DFT results

Within r²SCAN, the PtAgO2(001) surface (P2/m) (t_film = 14.0 Å) (remark: doubtful) is found to have a work function of 5.64 eV. A (100) film of MgLaY (thickness ≈ 8 Å) was studied in rVV10, where its work function equals 3.22 eV. The (110) surface of Ru2Co3Al5 (P4/mmm) (8.2 Å film) was studied in HSEsol, where its work function equals 4.75 eV. the Bi3AsTe3(010) surface (P21/m) (t_film = 6.5 Å) was studied in r²SCAN, where its work function equals 4.06 eV. Within HISS, the EuGa4(100) surface (I4/mmm) (t_film = 8.6 Å) is found to have a work function of 4.10 eV. The (100) surface of NbWMo4 (Cmm2) (4.7 Å film) was studied in rev-vdW-DF2, where its work function equals 4.17 eV. The (100) surface of SrZn2AlSi (I4mm) (6.4 Å film) was studied in HSE06, where its work function equals 3.62 eV. Within optB86b-vdW, the NbNiSn(110) surface (F-43m) (t_film = 6.3 Å) is found to have a work function of 4.65 eV. Within HSE06, the TaNb2VN4(11-20) surface (P-6m2) (t_film = 5.8 Å) (remark: doubtful: this k-mesh is coarse for a metal) is found to have a work function of 4.01 eV. the NiAu4Cu5(101) surface (P4/mmm) (t_film = 11.0 Å) was studied in BEEF-vdW, where its work function equals 5.01 eV. Within HSE06+D3(BJ), a sheet of Ni5AlSe2 (I4/mmm) (1 layer) is found to have a work function of 5.04 eV. the Ru2RhCo3(11-20) surface (P3m1) (t_film = 5.2 Å) was studied in PBEsol, where its work function equals 4.61 eV. the SrNi4Ga2(101) surface (I4/mcm) (t_film = 5.2 Å) was studied in r²SCAN, where its work function equals 3.17 eV. the Ag2Cu3(101) surface (P4/nmm) (t_film = 11.3 Å) was studied in vdW-DF-cx, where its work function equals 4.26 eV. Within HSE06, the (110) surface of AuAg4 (I4/mmm) (8.1 Å film) is found to have a work function of 4.10 eV. The (11-20) surface of InAu2Sb (R-3m) (8.3 Å film) was studied in HSE06, where its work function equals 4.55 eV.